Computed values

When the gas-phase dissociative ionization e⁻ + ZrF(NMe2)2 → ZrF(NMe2) + NMe2⁺ (rearranged) + 2 e⁻ is calculated with r2SCAN-D4//ωB97X-D3(BJ) (remark: not checked against measurements; a ground state's spin is unsure), the thermochemical threshold E<sub>th</sub>(0 K) is 9.85 eV. When the decomposition of adsorbed WCl<sub>6</sub> to adsorbed WCl<sub>5</sub> and adsorbed Cl on silicon-terminated tetragonal WSi<sub>2</sub>(112) with 6.4 preadsorbed chlorine atoms per square nanometer (1.24 nm² surface supercell) is calculated with optB88-vdW//rev-vdW-DF2 (remark: the same calculation in rev-vdW-DF2 missed its lab check on clean surfaces' barriers; the layer has a lower arrangement that the search missed; the barrier may be too high, as the path starts above the reactants' lowest state; the surface itself rearranges; the layer rearranges into a higher form than its reference, and a lower one may exist; may include a further rebuilding of the surface; it binds differently on the clean surface), the TS energy shift, covered minus clean surface, gas-referenced is 1.88 eV. We ran rev-vdW-DF2 on MoF<sub>5</sub> adsorbed on Mo(110) already carrying 14.3 Al adatoms per square nanometre (1.12 nm² surface supercell) (remark: an adsorbed state may be short-lived; it may split as it lands) and found that its net atoms-in-molecules (AIM) charge of the adsorbate is -3.71 e, its Δφ on adsorption is 0.09 eV and its largest harmonic frequency of the adsorbed species is 412 cm^-1. When an O-vacancy defect near the GeO<sub>2</sub>/Ge(001) interface, structure 2 (1.5 Å into the Ge from interface 1, total charge +1, reaction: Ge-H-Ge → Ge-Ge + H on a nearby anion) is calculated with HISS (remark: one path at one site in one model; the products have a lower arrangement; not checked against measurements), the activation energy of the reverse reaction is 1.76 eV and the reaction energy, ΔE is -0.72 eV. We ran HSE06 on r2SCAN geometries on an O atom (bonded to 3 In and 1 Zn; 3.48 Å from the defect) at an O vacancy (charge +2; the missing O was bonded to 1 In and 2 Zn; nearest metals Zn at 2.0 Å, In at 2.0 Å, Zn at 2.1 Å, Ga at 3.5 Å and In at 3.7 Å) in amorphous phase of In-Ga-Zn-O with 1:2:1 cation stoichiometry (remark: such values missed their lab check; a learned potential made the glass; includes a lasting rearrangement of the glass; the sign means little, as η is near 1) and found that its NQCC C_Q for ¹⁷O is -2.85 MHz. When [Cr(SO<sub>4</sub>)(OH)(H<sub>2</sub>O)<sub>4</sub>] in water (octahedral, quartet, ligand bound by 1 sulfuryl O; ligand, in any protonation state: sulfate) is calculated with B3LYP-D4/C-PCM with no outer waters, the harmonic wavenumber of the highest-frequency mode is 3804 cm^-1. When Au replacing Sn in tetragonal rutile SnO<sub>2</sub> (spin magnetic moments of 0 and 1 μB in charge states +1 and 0, respectively) is calculated with HSE06 + one-dimensional multiphonon theory (remark: the carrier changes its orbital on the way; from an extrapolated curve; such values missed their lab check badly, and real capture can be far faster), the electron trapping cross-section at 300 K, direct multiphonon mechanism, trap charge +1 before capture is 1.3e-14 cm², the electron trapping cross-section at 150 K, direct multiphonon mechanism, trap charge +1 before capture is 2.9e-14 cm², the electron trapping cross-section at 450 K, direct multiphonon mechanism, trap charge +1 before capture is 8.2e-15 cm², the C<sub>n</sub> (300 K, direct multiphonon capture, defect charge q = +1 before capture) is 3.3e-07 cm³/s and the activation energy of the electron capture cross-section near 300 K, charge state +1 is -0.03 eV. We ran DD-RSH-CAM on Au replacing Mg in tetragonal MgF<sub>2</sub> (remark: spin-orbit coupling matters here, and is left out; less sure for a partly filled d or f shell; the carriers may be the host's own; a charge may not be stable; the host's gap may be too wide; this method missed its lab check) and found that its (+2/+1) defect level above the top of the valence band is 3.48 eV and its (+2/+1) defect level below the bottom of the conduction band is 10.74 eV. When the gas-phase ligand exchange BH(CH<sub>3</sub>)<sub>2</sub> + BH<sub>3</sub> → BH<sub>2</sub>CH<sub>3</sub> + BH<sub>2</sub>CH<sub>3</sub> is calculated with PW6B95-D3(BJ)//ωB97X-D3(BJ) (remark: not checked against measurements), the reaction enthalpy ΔH<sub>r</sub> (298 K) is -1.9 kJ/mol. When GaN(0001), with NH2 on three in four of the top Ga atoms and NH3 on the rest, after replacing 8.6 NH2 per nm² by Cl (1.05 nm² cell) is calculated with RPBE//r2SCAN+rVV10 (remark: the polar slab has an unscreened field), the shift of the vacuum level from the unmodified surface, relative to the potential deep in the slab is 1.85 eV. When the reaction O-H* + ZrI4 → O-ZrI3* + HI (first ligand exchange) on hydroxylated m-HfO<sub>2</sub>(-111) (2.3 terminal OH nm⁻², 2.3 bridging OH nm⁻²) (1.31 nm² surface cell) is calculated with rev-vdW-DF2//r2SCAN+rVV10 (remark: not checked against measurements; other bonds change too), the energy of reaction ΔE<sub>r</sub> (reactants and products both separated) is -1.50 eV, the energy of reaction with all products still adsorbed, relative to the isolated reactants is -2.15 eV and the desorption energy of the gas-phase product is 0.66 eV. We ran r²SCAN on a freestanding 0.85-nm-thick (01-12)-oriented thin film of Pt<sub>2</sub>Al<sub>3</sub> (P-3m1) (12-atomic-layer-thick film) and found that its interplanar spacing after geometry optimisation (planes 1 and 2 from the top, negative owing to their interchange) is -0.005 angstrom, its relaxed interlayer distance between layers 2 and 3 from the top is 0.270 angstrom and its relaxed interlayer distance between layers 3 and 4 from the top is 1.773 angstrom. We ran RPBE on rescaled r2SCAN geometries on Cl bound to the Nb vacancy in NbN (P-6m2) (Cl coordination: 6 N + 8 Nb, incl. E<sub>f</sub> of the Nb vacancy, μ_Cl from Cl<sub>2</sub>(g), μ_Nb from elemental Nb) (remark: not checked against measurements) and found that its solution energy E<sub>sol</sub> excluding zero-point energy is 6.58 eV and its dissolution energy with r2SCAN zero-point correction is 6.61 eV. When interstitial H near the Si<sub>3</sub>N<sub>4</sub>/Si(111) interface (d = 2.4 Å into Si from interface 2, 1-fold Si coordination for q = +1, 1-fold for q = -1) is calculated with r²SCAN (remark: one site in one model; shallow levels aren't counted), the defect charge stable across the Si bandgap is 1 e. We ran rev-vdW-DF2 on the band of the C-N stretch of NH bonded to C and two Co (one mode per cell) at the reacting site after the step aniline → NHPh* + H* (aniline dissociates at a bond to H) on bare Co(0001) (0.8 nm² cell) (remark: not checked against measurements; the product may have lower forms) and found that its I<sub>IR</sub> per cell (E ⊥ surface) is 0.7 km/mol. We ran r2SCAN+rVV10 on one HF molecule in a-SiOₓ (x = 1.75, Si<sub>40</sub>O<sub>70</sub> model) (at one cell's bottleneck, in a ring of 8 Si and 7 O atoms, centred 2.09 Å from the nearest atom of the undisturbed glass, closest contact H to O 1.57 Å, at the transition state) (remark: the glass is a bond-switching model; one of the path's saddles is unconfirmed, so the barrier may be too low) and found that its net charge of the molecule from Bader analysis is -0.04 e, its bond length of the molecule is 0.957 angstrom, its maximum host-atom displacement is 0.38 angstrom and its energy cost of deforming the glass is 0.38 eV. We ran HSE06 on r2SCAN geometries on an O atom (bonded to 2 In and 1 Ga at 1.87 to 2.14 Å) (the lower in coupling of 2 such) in amorphous indium-gallium oxide (2:1 In:Ga) (quenched structure 8, no defects) (remark: such values missed their lab check; a learned potential made the glass) and found that its NQCC C_Q for ¹⁷O is 3.47 MHz. When gaseous CoFCl2 (name: dichlorofluorocobalt) is calculated with G0W0@ωB97X-D3(BJ)//ωB97X-D3(BJ) (remark: not checked against measurements), the binding energy of occupied level 13, counted from the highest, with levels of like energy grouped is 14.7 eV, the binding energy of occupied level 14, counted from the highest, with levels of like energy grouped is 14.9 eV, the binding energy of occupied level 15, counted from the highest, with levels of like energy grouped is 14.9 eV, the binding energy of occupied level 16, counted from the highest, with levels of like energy grouped is 15.1 eV, the binding energy of occupied level 17, counted from the highest, with levels of like energy grouped is 16.0 eV and the binding energy of occupied level 18, counted from the highest, with levels of like energy grouped is 16.7 eV. When the reaction Te-O + H2O → Te-OH + H-O of one molecule with one Te-O bond in TeO<sub>2</sub> in the amorphous state (attack on the Te of an TeO4 unit at one 2.13 Å bond chosen for a low saddle point, leaving O shared by 2 Te with a bridging angle of 112°) is calculated with PBE0-D3(BJ) on r2SCAN+rVV10 geometries (remark: a learned potential made the glass), the calculated band gap E<sub>g</sub> at Γ of the pristine host (no molecule present) is 4.68 eV, the calculated band gap E<sub>g</sub> of the simulation cell (Γ point, pre-reactive complex) is 4.59 eV and the calculated zone-center band gap of the reacted supercell is 4.47 eV. We ran G0W0@ωB97X-D3(BJ)//ωB97X-D3(BJ) on gaseous Ru(allyl)2 (name: bis(allyl)ruthenium) (remark: not checked against measurements; a ground state's spin is unsure) and found that its binding energy of occupied level 7, counted from the highest, with levels of like energy grouped is 11.3 eV, its binding energy of occupied level 8, counted from the highest, with levels of like energy grouped is 13.0 eV, its binding energy of occupied level 9, counted from the highest, with levels of like energy grouped is 13.4 eV, its binding energy of occupied level 10, counted from the highest, with levels of like energy grouped is 14.4 eV, its binding energy of occupied level 11, counted from the highest, with levels of like energy grouped is 15.8 eV and its binding energy of occupied level 12, counted from the highest, with levels of like energy grouped is 16.3 eV. We ran RPBE//rev-vdW-DF2 on cyclo[C(CHCH<sub>2</sub>)CCCHCH](ads) → cyclo[C(CHCH)CCCHCH](ads) + H(ads) over Al-terminated NiAl (100) (remark: not checked against measurements) and found that its reaction energy at infinite separation of the adsorbed species is -0.41 eV. We ran r2SCAN ΔSCF on r2SCAN+rVV10 geometries on a Mo atom (in F4Mo; bonded to 4 F, and to 2 O of the surface) of reacted MoF6 (split into F4MoO (with O from the slab, on O and Ti) and 2 × F (on Ti)) on clean rutile TiO<sub>2</sub>(110) (coverage = 0.87/nm2) (remark: not checked against measurements; other products may be lower; less sure, as electrons probably drifted into a level that the hole pulls down; less sure for a transition metal in a compound) and found that its Mo 3d5/2 chemical shift referenced to the molybdenum atom bonded to 6 F in the free MoF<sub>6</sub> molecule is -4.67 eV and its final-state contribution to the Mo 3d5/2 core-level shift relative to Mo bonded to 6 F in gas-phase MoF<sub>6</sub> is -1.88 eV. When a pair of substitutional Zn and F atoms on the Cu sublattice of Cu (Fm-3m) (d = 4.33 Å vs 4.37 Å on the ideal lattice, 1 host neighbor in common, 108-site cell) is calculated with RPBE on rescaled r2SCAN geometries (remark: the same calculation in r2SCAN missed its lab check on indium's pairs in Cu and Ag), the pair binding energy (positive when binding is favorable) is 0.001 eV. We ran PBEsol with a finer k-mesh on r2SCAN+rVV10 geometries on a zero-bias MIM junction of FE ZrO<sub>2</sub>(111) (Pca2_1) with Ru(0001) on both sides (6 cation planes thick, hcp Ru strained to fit the film, abrupt single-domain model, polarization counted from cubic fluorite, with 1/2 O removed and 1/2 F added for each outermost cation at its top interface, at the top electrode) (remark: the same calculation in r2SCAN+rVV10 missed its lab check; includes any change in the interface's bonding) and found that its Δφ<sub>Bn</sub> on switching P from pointing toward the electrode to pointing away from it is -0.29 eV.